Calculated properties

| Crystal | Space group | Functional | Result | lab value |
|---|---|---|---|---|
| KBa | P-3m1 | r²SCAN | formation energy per atom 0.01 eV/atom | - |
| AcPdSn | Pnma | r²SCAN | ρ_calc 9.47 g/cc; energy above the lowest-energy combination of other phases 20 meV/atom; cohesive energy 4.53 eV/atom; total density of states (TDOS) at E_F 0.85 per eV per atom | - |
| Hg2Ge2O5 | C2 | r²SCAN with independent particles and HSE06's gap, at 589 nm | Δn at 589 nm (for hν < direct E_g) 0.406; sub-direct-gap refractive index n(589 nm) 2.03 | - |
| CsAu3 | I4122 | r²SCAN | magnetic moment per atom 0.00 μB/atom | - |
| Li3GaAl2O6 | C2/m | DD-r²SCANH with spin-orbit coupling | offset of the lowest direct gap above the band gap computed with DD-r²SCANH 0.26 eV | - |
| Lu2SiCl2 | R-3m | HSE06 | theoretical VBM–CBM gap 0.19 eV | - |
| Ga2SiHSe2 | P-3m1 | r²SCAN+rVV10 | theoretical VBM–CBM gap 1.33 eV | - |
| ThBe2Si2 | I4/mmm | r²SCAN+rVV10 | ρ_calc 6.53 g/cc; energy above the lowest-energy combination of other phases 75 meV/atom; cohesive energy 5.10 eV/atom; total density of states (TDOS) at E_F 0.36 per eV per atom | - |
| Sc3B2N3 | Cmmm | r²SCAN | bulk modulus B_0 211 GPa | - |
| Cu2HgI4 | I-4 | r²SCAN+D4 | ρ_calc 6.04 g/cc; energy above the lowest-energy combination of other phases 6 meV/atom | Cu2HgI4 (α, F-43m): density = 6.116 g/cm³ |
| Sr2PbSe3 | P-3m1 | r²SCAN+rVV10 | formation energy per atom -1.80 eV/atom | - |
| KSnF3 | R3c | r²SCAN+rVV10 | ρ_calc 3.80 g/cc; energy above the lowest-energy combination of other phases 50 meV/atom; cohesive energy 4.11 eV/atom | - |
| Ga3Al | Pm-3m | r²SCAN | cell volume per atom 17.1 A^3/atom | - |
| NaScTi2N4 | R-3m | DD-r²SCANH | theoretical VBM–CBM gap 1.98 eV | - |
| ZrAlSi | Cmcm | r²SCAN | theoretical VBM–CBM gap 0.00 eV | - |
| BaYCuSe3 | Cmcm | r²SCAN+rVV10 | ρ_calc 5.73 g/cc; energy above the lowest-energy combination of other phases -60 meV/atom; cohesive energy 4.99 eV/atom | - |